Formula	Space group	Case	Theory	Remark	Result	lab value
NbV₄Fe₅ (110)	P4/mmm, No. 123	film 5.9 angstroms in thickness	PBEsol	doubtful	largest spin moment on one atom 0.000 μB; spin polarisation near the Fermi level -16.07 %	-
SrCrMn₂F₈	Cmmm, No. 65	-	HSE06	not the ground state	largest spin moment on one atom 4.455 μB	-
CsTaP₂O₈	C2/m, No. 12	neutral Cs vacancy, periodic cell with 48 atoms	r²SCAN	-	largest spin moment on one atom 0.074 μB	-
Mn₃O₄ (trimanganese tetroxide)	I4₁/a, No. 88	-	PBEsol+SOC	-	largest spin moment on one atom 4.160 μB; largest orbital moment on one atom, in size 0.003 μB	Mn3O4 (hausmannite, I41/amd): ordered moment 3.17 μB (for Mn, 29 K, octahedral B' site)
Ti₃Pd₂ (110)	P4/mmm, No. 123	film 8.0 angstroms in thickness	PBEsol	doubtful: two programs disagree under PBEsol	largest spin moment on one atom 0.000 μB	-
Mg3IrO6	R-3	-	r²SCAN	not the ground state	largest spin moment on one atom 1.408 μB	-
CuZnP₂O₇	C2/c, No. 15	-	HSE06	-	largest spin moment on one atom 0.802 μB	-
Ba₂NiTe₄O₁₀Cl₂	P1̄, No. 2	-	N12	-	largest spin moment on one atom 1.466 μB	-